BiLaO₆PbSn in No. 146
functional: PBEsol
incompressibility: 81 GPa

Mn2CoO6 in P-31m
functional: rVV10
remark: doubtful
incompressibility: 83 GPa

cubic antiperovskite Ca₃GeO in No. 221
functional: BEEF-vdW
incompressibility: 54 GPa

Fe₂NiPd₂Pt₅ in No. 1
functional: PET-OMat-S (machine-learned potential)
incompressibility: 91 GPa

NbV5W4 in P4/mmm
functional: MACE-MPA-0 (machine-learned potential)
incompressibility: 248 GPa

MgPb₇Se₈ in No. 12
functional: PBEsol
incompressibility: 53 GPa

Ag₃CuP₄Se₄ in No. 6
functional: PET-OMat-S (machine-learned potential)
incompressibility: 51 GPa

Al₂AsIn₃P₄ in No. 5
functional: PBEsol
incompressibility: 72 GPa

Fe₂Ge in No. 139
functional: MACE-MPA-0 (machine-learned potential)
incompressibility: 157 GPa

AgCuP₆Si₄ in No. 8
functional: PBEsol
incompressibility: 100 GPa

CoGe₃Ti₄ in No. 140
functional: PBEsol
incompressibility: 156 GPa

ordered AgCl₀.₅I₀.₅ in No. 122
functional: GFN1-xTB (tight binding)
incompressibility: 40 GPa

NbO₆TaV in No. 8
functional: SevenNet-l3i5 (machine-learned potential)
incompressibility: 108 GPa

Co₆Nb₆Ta in No. 166
functional: r2SCAN
incompressibility: 227 GPa

AsCsKMg₂Sb in No. 44
functional: HSE06
incompressibility: 18 GPa

Ta3NbNi8Cu4 in Fmm2
functional: PET-OMat-S (machine-learned potential)
incompressibility: 201 GPa

La₅RuSn₂ in No. 55
functional: PET-OMat-S (machine-learned potential)
incompressibility: 45 GPa

Nb4B7C in P-6m2
functional: PBEsol
incompressibility: 288 GPa

Ru₇Ta₆ in No. 166
functional: PET-MAD-S 1.6 (machine-learned potential)
incompressibility: 256 GPa

C₂N₃Ti₈ in No. 12
functional: PET-OMAD-S (machine-learned potential)
incompressibility: 179 GPa

NbO₈TaTi₂ in No. 71
functional: SevenNet-0 (machine-learned potential)
incompressibility: 207 GPa

I₂KTl in No. 12
functional: PBEsol
remark: doubtful: it relaxed to a cell whose proportions differ from the given one's by over 8%
incompressibility: 15 GPa

AsBiGa₂Sn₄ in No. 82
functional: PBEsol
incompressibility: 44 GPa

Nb₆PdW in No. 139
functional: PBEsol
incompressibility: 206 GPa